| crystal | symmetry | system | theory | remark | result |
|---|---|---|---|---|---|
| tetragonal rutile SnO$_2$ | - | K-on-Sn substitution | r2SCAN with HSE06 band edges | further charges may be stable | triple acceptor level (2-/3-) above E$_v$ 2.24 eV; triple acceptor level (2-/3-) below E$_c$ 0.60 eV |
| Eu2SiS4 | P21/m | Eu migration by the vacancy mechanism, charge: 2, path: the easiest | HSE06 on a learned potential's paths | - | diffusion energy barrier 1.08 eV |